[HSE06 hybrid DFT] La₂ZnCrO₆ (R3̄), neutral lanthanum vacancy, 40-atom supercell: theoretical E_LUMO − E_HOMO = 1.727 eV, cell spin magnetic moment = 5 μB, max. atomic spin moment ms = 1.969 μB
[DD-RSH-CAM] MgZn₂WN₄ (I4̄2m), antimony substitutional on magnesium, 1 of 5 replaced: theoretical E_LUMO − E_HOMO = 1.359 eV, cell spin magnetic moment = 1 μB, max. atomic spin moment ms = 0.172 μB
[DFT (PBEsol)] Ga₆N₂P₃As (P3m1), neutral gallium vacancy (next to 3 N and 1 P), 48-atom supercell (remark: doubtful: the moment doesn't fit the electron count, so bands are partly filled on this k-mesh): theoretical E_LUMO − E_HOMO = 0.000 eV
[DFT (PBEsol)] Ge₇Si₅ (Pm), neutral germanium vacancy (site 5 of 7), 24-atom supercell: theoretical E_LUMO − E_HOMO = 0.000 eV